{"formula": "monoclinic HfO2", "sg": "P21/c", "case": "interstitial Co, net spin 2 μB at charge +1 and 1 μB at charge 0, in a metastable form at charge 0", "xc": "DD-r2SCAN + one-dimensional multiphonon theory with HSE06 coupling", "remark": "a lower electronic state was found; the carrier changes its orbital on the way; from an extrapolated curve; near or past the s-wave limit, so it only shows fast capture; such values missed their lab check badly, and real capture can be far faster", "direct NMP electron capture cross section, 300 K, charge state +1 [cm²]": 3.3e-13}